polar orthorhombic (Pca21) Hf0.25Zr0.75O2 with Y on 12.5% of the cation sites and compensating vacancies on 3.12% of the O sites, stress-free, one quasi-random Zr21Hf7Y4O62 cell, single domain, axis 1 the long one and 3 along the polarization as counted from fluorite; r²SCAN+rVV10 (remark: not checked against measurements; a more distorted form of the stress-free polar phase is lower); piezoelectric stress coefficient e33: -0.92 C/m²; piezoelectric stress coefficient e31: 0.03 C/m²; piezoelectric stress coefficient e32: -1.07 C/m²; piezoelectric stress coefficient e15: 0.22 C/m²; piezoelectric stress coefficient e24: 0.78 C/m²
polar orthorhombic (Pca21) HfO2 with Si on 6.25% of the cation sites, stress-free, one quasi-random Hf30Si2O64 cell, single domain, axis 1 the long one and 3 along the polarization as counted from fluorite; r²SCAN+rVV10 (remark: not checked against measurements); piezoelectric stress coefficient e33: -1.93 C/m²; piezoelectric stress coefficient e31: -2.50 C/m²; piezoelectric stress coefficient e32: -1.57 C/m²; piezoelectric stress coefficient e15: -0.60 C/m²; piezoelectric stress coefficient e24: 0.74 C/m²
Pca2₁ HfO2 with 3.12% Be on cation sites, compensated by vacancies on 1.56% of O sites, (001) layer strained biaxially by 0%, random alloy modelled by a single Hf31BeO63 SQS, no domain walls, long axis as 1 and polarization direction as 3, fluorite taken as the nonpolar reference; DFT-r2SCAN (remark: not checked against measurements); piezoelectric stress coefficient e33: -1.57 C/m²; piezoelectric stress coefficient e31: -1.80 C/m²; piezoelectric stress coefficient e32: -1.52 C/m²; piezoelectric stress coefficient e15: -0.22 C/m²; piezoelectric stress coefficient e24: 0.55 C/m²
polar orthorhombic (Pca21) HfO2 with Ca on 3.12% of the cation sites and compensating vacancies on 1.56% of the O sites, (111) film at -3% biaxial strain, one quasi-random Hf31CaO63 cell, single domain, axis 1 the long one and 3 along the polarization as counted from fluorite; DFT (LDA) (remark: not checked against measurements); piezoelectric stress coefficient e33: -2.26 C/m²; piezoelectric stress coefficient e31: -0.75 C/m²; piezoelectric stress coefficient e32: -1.70 C/m²; piezoelectric stress coefficient e15: -0.01 C/m²; piezoelectric stress coefficient e24: 0.73 C/m²
polar orthorhombic (Pca21) ZrO2 with Ga on 3.12% of the cation sites, Sc on 3.12% of the cation sites and compensating vacancies on 1.56% of the O sites, stress-free, one quasi-random Zr30GaScO63 cell, single domain, axis 1 the long one and 3 along the polarization as counted from fluorite; DFT-HSE06 (remark: not checked against measurements); piezoelectric stress coefficient e33: -1.13 C/m²; piezoelectric stress coefficient e31: -1.77 C/m²; piezoelectric stress coefficient e32: -1.64 C/m²; piezoelectric stress coefficient e15: -0.27 C/m²; piezoelectric stress coefficient e24: 0.69 C/m²
GaN (wurtzite), Mg content 8.33% and Hf content 8.33% of cation sites, (0001) film, biaxial strain ε = 0%, one Ga40Mg4Hf4N48 quasirandom cell, no domain walls; DFT (LDA) (remark: not checked against measurements); piezoelectric stress coefficient e33: 1.30 C/m²; piezoelectric stress coefficient e31: -0.53 C/m²; piezoelectric stress coefficient e15: -0.31 C/m²; piezoelectric stress constant e31,f of a clamped thin film: -0.97 C/m²
ferroelectric orthorhombic (Pca2_1) HfO2 with 3.12% uncompensated oxygen vacancies (per O site), (001) film, biaxial misfit strain +2%, Hf32O62 computational cell, one domain, axis 1 longest, P defined relative to fluorite and pointing along axis 3; DFT-PBEsol (remark: not checked against measurements); piezoelectric stress coefficient e33: -2.17 C/m²; piezoelectric stress coefficient e31: -2.41 C/m²; piezoelectric stress coefficient e32: -1.63 C/m²; piezoelectric stress coefficient e15: -0.46 C/m²; piezoelectric stress coefficient e24: 0.53 C/m²
Pca2₁ ZrO2 with 6.25% Y on cation sites, compensated by vacancies on 1.56% of O sites, (001) layer strained biaxially by 0%, random alloy modelled by a single Zr30Y2O63 SQS, no domain walls, long axis as 1 and polarization direction as 3, fluorite taken as the nonpolar reference; DFT (LDA) (remark: not checked against measurements); piezoelectric stress coefficient e33: -1.63 C/m²; piezoelectric stress coefficient e31: -0.71 C/m²; piezoelectric stress coefficient e32: -1.60 C/m²; piezoelectric stress coefficient e15: -0.09 C/m²; piezoelectric stress coefficient e24: 0.77 C/m²
La-substituted wurtzite Al0.75Sc0.25N (16.7% cation-site substitution), (0001) film, biaxial strain ε = -2%, one Al28Sc12La8N48 quasirandom cell, no domain walls; r²SCAN+rVV10 (remark: not checked against measurements); piezoelectric stress coefficient e33: 1.44 C/m²; piezoelectric stress coefficient e31: -0.81 C/m²; piezoelectric stress coefficient e15: -0.75 C/m²; piezoelectric stress constant e31,f of a clamped thin film: -1.48 C/m²
wurtzite Al0.67Sc0.33N co-doped with Si on 8.33% of cation sites and C on 8.33% of anion sites, σ = 0, monodomain, single SQS configuration, Al28Sc16Si4C4N44; DFT-HSE06 (remark: not checked against measurements); piezoelectric stress coefficient e33: 2.80 C/m²; piezoelectric stress coefficient e31: -0.78 C/m²; piezoelectric stress coefficient e15: -0.21 C/m²; piezoelectric stress constant e31,f of a clamped thin film: -2.54 C/m²
Gd-substituted wurtzite GaN (41.7% cation-site substitution), σ = 0, monodomain, single SQS configuration, Ga28Gd20N48; r²SCAN+rVV10 (remark: not checked against measurements); piezoelectric stress coefficient e33: 1.67 C/m²; piezoelectric stress coefficient e31: -0.63 C/m²; piezoelectric stress coefficient e15: -0.39 C/m²; piezoelectric stress constant e31,f of a clamped thin film: -1.60 C/m²
Y-substituted wurtzite Al0.67Sc0.33N (8.33% cation-site substitution), (0001) film, biaxial strain ε = +1%, one Al28Sc16Y4N48 quasirandom cell, no domain walls; r²SCAN+rVV10 (remark: not checked against measurements); piezoelectric stress coefficient e33: 2.94 C/m²; piezoelectric stress coefficient e31: -0.75 C/m²; piezoelectric stress coefficient e15: -0.21 C/m²; piezoelectric stress constant e31,f of a clamped thin film: -2.96 C/m²
Pca2₁ HfO2 with 12.5% Sm on cation sites, compensated by vacancies on 3.12% of O sites, fully relaxed (zero stress), one Hf28Sm4O62 SQS realization, single ferroelectric domain, Voigt axes 1 ∥ long lattice vector and 3 ∥ P counted from fluorite; DFT-HSE06 (remark: not checked against measurements); piezoelectric stress coefficient e33: -0.83 C/m²; piezoelectric stress coefficient e31: -0.84 C/m²; piezoelectric stress coefficient e32: -1.07 C/m²; piezoelectric stress coefficient e15: 0.01 C/m²; piezoelectric stress coefficient e24: 0.56 C/m²
Pca2₁ Hf0.5Zr0.5O2 with 6.25% Gd on cation sites, compensated by vacancies on 1.56% of O sites, (111) layer strained biaxially by 0%, random alloy modelled by a single Hf15Zr15Gd2O63 SQS, no domain walls, long axis as 1 and polarization direction as 3, fluorite taken as the nonpolar reference; DFT (LDA) (remark: not checked against measurements); piezoelectric stress coefficient e33: -1.53 C/m²; piezoelectric stress coefficient e31: -0.93 C/m²; piezoelectric stress coefficient e32: -1.48 C/m²; piezoelectric stress coefficient e15: -0.10 C/m²; piezoelectric stress coefficient e24: 0.74 C/m²
polar orthorhombic (Pca21) Hf0.5Zr0.5O2 with Y on 6.25% of the cation sites and compensating vacancies on 1.56% of the O sites, (001) film at -3% biaxial strain, one quasi-random Hf15Zr15Y2O63 cell, single domain, axis 1 the long one and 3 along the polarization as counted from fluorite; DFT-PBEsol (remark: not checked against measurements; functionals disagree widely); piezoelectric stress coefficient e33: -0.51 C/m²
o-ZrO2:Si (Pca2₁, 6.25% of cations) with the dopants filling successive neighbouring cation planes stacked along [010], stress-free Zr30Si2O64 cell, monodomain, 1 = long axis, 3 = polarization direction with fluorite as the nonpolar reference; DFT-PBEsol (remark: not checked against measurements); piezoelectric stress coefficient e33: -2.09 C/m²; piezoelectric stress coefficient e31: -1.67 C/m²; piezoelectric stress coefficient e32: -1.77 C/m²; piezoelectric stress coefficient e15: -0.23 C/m²; piezoelectric stress coefficient e24: 0.93 C/m²